{"formula": "polar orthorhombic Hf0.5Zr0.5O2 (space group Pca2₁)", "case": "cell and ions relaxed to zero stress, single Hf16Zr16O64 SQS cell", "xc": "hybrid DFT (HSE06)", "remark": "not checked against measurements", "bulk modulus K (VRH) [GPa]": 216, "isotropic aggregate shear modulus, (GV + GR)/2 [GPa]": 115}
{"formula": "Er-doped polar orthorhombic Hf0.5Zr0.5O2 (Pca2₁) with Er on 18.8% of cation sites and charge-compensating vacancies on 4.69% of O sites", "case": "cell and ions relaxed to zero stress, single Hf13Zr13Er6O61 SQS cell", "xc": "r2SCAN+rVV10", "remark": "not checked against measurements; the polar phase is strongly distorted; a more distorted form of the stress-free polar phase is lower", "bulk modulus K (VRH) [GPa]": 206, "isotropic aggregate shear modulus, (GV + GR)/2 [GPa]": 90}